DFT results

We ran r²SCAN on an O atom (bonded to 1 In and 2 Ga; 3.66 Å from the defect) at an O vacancy (charge 0; the missing O was bonded to 1 In, 1 Ga and 1 Zn; nearest metals Ga at 1.8 Å, In at 2.1 Å, Zn at 2.4 Å, Ga at 2.8 Å and Ga at 3.2 Å) in amorphous InGaZnO4 (remark: not checked against measurements; a learned potential made the glass; it may ionize in a larger cell; with the core hole its sign may differ) and found that its initial-state O 1s binding-energy shift (relative to its element's mean in the defect-free film) is 0.13 eV and its initial-state O 1s binding-energy shift (relative to the same atom without the defect) is -0.11 eV.